First-principles data

Task: estimate the HISS result for Au3CoNi2O6 (C2/m) (remark: not the ground state; doubtful: the cell and its end members may not have kept one structure).
Answer: mixing enthalpy with respect to R-3m AuCoO2 and R-3m AuNiO2 -40.16 meV atom⁻¹